Simulation summary

Within HSE06, the Mg–Ti complex (Mg_Al–Ti_Al) in wurtzite AlN (charge +1, spin 1/2, about Cs symmetry, nucleus: Ti with 4 N at 1.88 to 1.93 Å, part of the defect, 4.99 Å from the atom with the most spin) (remark: transition-metal guests' couplings missed their lab check) is found to have an A_iso(⁴⁷Ti) of -0.74 MHz and an axial component of the ⁴⁷Ti hyperfine tensor, (A∥ − a_iso)/2 of -0.12 MHz.
Within RPBE//r²SCAN+rVV10, the etch step Cl2(g) → Cl (on 1 La) + Cl (on 2 La and 1 O) (Cl2 breaking its Cl-Cl bond) on hexagonal La₂O₃, clean (0001) surface (simulation box with 1.20 nm² in-plane area) (remark: not checked against measurements; the molecule's bond ends only stretched, and its full parting wasn't followed) is found to have an E_rxn (product minus isolated reactants) of -0.27 eV.
Within harmonic transition-state theory on r²SCAN+rVV10//rev-vdW-DF2, the reaction Al(dmap)I2* → AlI2* + dmap* on Al/Cu-terminated η2-CuAl(001) (axes b < c < a) (dmap: 1-dimethylamino-2-propoxide) (remark: the same calculation in rev-vdW-DF2 missed its lab check on barriers) is found to have a log₁₀ of the forward rate constant kf (s⁻¹) at 200 °C of 3.1, a log₁₀ of the forward rate constant kf (s⁻¹) at 300 °C of 4.9, a log₁₀ of the forward rate constant kf (s⁻¹) at 400 °C of 6.2, a log10 of the backward rate constant in site⁻¹ s⁻¹ at 300 °C and unit coverages of 9.0 and a log10 of the probability of reaction per surface impingement from the gas at 300 °C of 0.0.
Within HSE06, the F–W complex (F_O–W_Hf) in ordered Hf₀.₅Zr₀.₅O₂ (Pc, no. 7) (polar orthorhombic phase, Hf and Zr in alternate (001) planes, charge -1, spin 1, on the O site with 2 Hf and 1 Zr at a mean 2.11 Å, about C1 symmetry, nucleus: Zr with 7 O at 2.04 to 2.28 Å, 3.39 Å from the atom with the most spin) (remark: hardly checked against measurements for such a metal; the isotropic part is numerically unsure by about 3 MHz; the isotropic part lacks core polarization) is found to have a ⁹¹Zr principal hyperfine coupling constant of smallest magnitude of -8.58 MHz, a ⁹¹Zr hyperfine interaction tensor eigenvalue of second-largest magnitude of -9.65 MHz and a zirconium-91 principal hyperfine coupling (largest in magnitude) of -10.5 MHz.
Within HSE06 ΔSCF, an O atom (bonded to 1 Zn at 1.92 Å and 2 In at 2.03 to 2.12 Å; 2.9 Å from the defect's centre; 5.9 Å into the amorphous In3GaZn2O8 from the interface) at an O vacancy with added N (charge +1; 7.0 Å into the amorphous In3GaZn2O8 from the interface) in a stack of amorphous Al₂O₃ film on amorphous In₃GaZn₂O₈ (remark: atoms' shifts narrowly missed their lab check; one small model of the interface; includes a wider rearrangement of the stack) is found to have an O 1s binding energy shift relative to the average inside the defect-free amorphous In₃GaZn₂O₈ of -0.19 eV.
a free-standing (100) film of 6 cation layers cut from polar orthorhombic (Pca21) ZrO2 (polar axis c, 1×2 cell, bare, doped with 2 Nd for Zr and 1 O vacancy per 51 Å² cell, dopants in the outermost cation layer) was studied in r²SCAN on r²SCAN+rVV10 geometries (remark: not checked against measurements; the doped film is only metastable), where its E_sol(Nd), hexagonal Nd₂O₃ consumed, monoclinic ZrO₂ released equals -0.108 eV per Nd and its doping-induced change in the vacuum level difference (dopant-side surface minus opposite surface) equals -1.58 eV.
Within ωB97X-D3(BJ), the gas-phase protolysis Al(NH2)2F + NH3 → Al(NH2)3 + HF is found to have an entropy change of the reaction at 298 K and 1 bar of -4.9 J/(mol K) and a vibrational zero-point term in ΔrH of -7.3 kJ mol⁻¹.
Within harmonic transition-state theory on RPBE//rev-vdW-DF2, the reaction Si3H8* → SiH3SiH2SiH2* + H* on Si-terminated MnP-type RhSi(011) (axes b < a < c) precovered with 10.1 F per nm² (1.58 nm² cell) (remark: the surface itself rearranges; the layer rearranges into a lower form than its reference; the layer has a lower arrangement that the search missed; counts from the reactant's rearranged layer; may include a further rebuilding of the surface; a lower path, on which other bonds change too, may exist; the barrier may be too low, as DFT didn't follow the whole path; DFT didn't follow the whole path; the reactant is unbound in this method, so this means little) is found to have a log₁₀ of the forward rate constant kf (s⁻¹) at 200 °C of 7.9, a log₁₀ of the forward rate constant kf (s⁻¹) at 300 °C of 8.7 and a log₁₀ of the forward rate constant kf (s⁻¹) at 400 °C of 9.3.
A Zn atom (bonded to 4 O; 3.49 Å from the defect) at an O vacancy (charge +2; the missing O was bonded to 2 In and 2 Zn; nearest metals Zn at 2.4 Å, In at 2.5 Å, Zn at 2.7 Å, In at 2.8 Å and Zn at 2.9 Å) in a-InZnO (In:Zn = 1:1) was studied in r²SCAN (remark: such values missed their lab check; a learned potential made the glass; the sign means little, as η is near 1), where its ⁶⁷Zn C_Q equals -15.6 MHz and its EFG tensor asymmetry equals 0.97.
Within r²SCAN on PBEsol geometries, randomly placed Mg atoms on Ti sites in TiSi2 (Fddd) (6.2 per 100 lattice sites, or 19% of the Ti sites) is found to have an approx. Ti share of PDOS(EF) of 74 %, an approx. Si share of PDOS(EF) of 26 % and an approx. Mg share of PDOS(EF) of 0.0 %.
Within ωB97M-V/SMD//B3LYP-D4, the third intermediate along the hydrolysis pathway of SiO₂ in water, modeled as Si-O bond cleavage in the Si(OSiH₃)F₂-OSiH₃ cluster (2 further explicit waters, in pure water, associative path; at this point: adduct) is found to have a WBI(Si–O_leaving) of 0.40, a q_IAO(central Si) of 1.98 e and a q_IAO(leaving O) of -0.85 e.
Within r²SCAN ΔSCF on HSE06 geometries, an added N atom (bonded to 2 Si at 1.67 to 1.69 Å and 1 In at 2.13 Å; 1.7 Å into the amorphous SiO2 from the interface) at an O vacancy with added N (charge -1; 1.7 Å into the amorphous SiO2 from the interface) in a stack of amorphous InGaZnO₄ capped with amorphous SiO₂ (model no. 2) (remark: atoms' shifts narrowly missed their lab check; one small model of the interface) is found to have a N 1s core-level binding energy referenced to the a-InGaZnO₄ VBM (calibrated against one experimental line) of 394.52 eV.
Within r²SCAN+rVV10, the etch step *Ga + *OH + HBr(g) → *Ga-Br + H2O(g) (HBr turning OH into H2O) on hydroxylated β-Ga₂O₃(010) slab with a terminal OH density of 5.8 nm⁻² and a bridging OH density of 5.8 nm⁻² (simulation box with 1.37 nm² in-plane area) (remark: the saddle covers only a later part of the step) is found to have a Δμz per cell (TS − initial surface, z pointing out of the surface) of -0.42 e Å.
A Zn atom (bonded to 4 O; 3.76 Å from the defect) at an O vacancy (charge 0; the missing O was bonded to 1 In and 3 Zn; nearest metals Zn at 1.7 Å, Zn at 1.9 Å, Zn at 2.0 Å, In at 2.6 Å and Zn at 3.1 Å) in a-InZnO (In:Zn = 1:5) was studied in r²SCAN (remark: such values missed their lab check; a learned potential made the glass; it may ionize in a larger cell), where its ⁶⁷Zn C_Q equals 14.7 MHz and its EFG tensor asymmetry equals 0.70.
The reaction O-H* + InMe3 → O-InMe2* + CH4 (first ligand exchange) on (0001) surface of β-Si₃N₄ covered with OH (6.0 nm⁻²) and NH (6.0 nm⁻²) (simulation box cross-sectional area: 1.50 nm2) was studied in transition-state theory on HSE06-D3(BJ)//r²SCAN+rVV10 with a ωB97M-V cluster correction (remark: r2SCAN+rVV10 missed its lab check on barriers), where its log10 of the barrier-crossing rate in s⁻¹ per vacant site from the gas phase at 100 °C and 1 Torr equals 2.9, its log10 of the barrier-crossing rate in s⁻¹ per vacant site from the gas phase at 200 °C and 1 Torr equals 2.5, its log10 of the barrier-crossing rate in s⁻¹ per vacant site from the gas phase at 300 °C and 1 Torr equals 2.3, its log10 of the barrier-crossing rate in s⁻¹ per vacant site from the gas phase at 400 °C and 1 Torr equals 2.2, its decadic logarithm of the unimolecular rate constant (s⁻¹) for reaction of the adsorbed complex at 100 °C equals 4.3 and its decadic logarithm of the unimolecular rate constant (s⁻¹) for reaction of the adsorbed complex at 200 °C equals 6.3.
a Si vacancy with added 2 H near the interface of nitrided SiO2 on 4H-SiC(11-20) (2.2 Å from interface 1, 4H-SiC side) was studied in HSE06 (remark: one site in one model; not checked against measurements), where its passivation energy gain relative to 2 free H atoms (positive = bound), for charge -2 both with and without the added atoms equals 8.63 eV.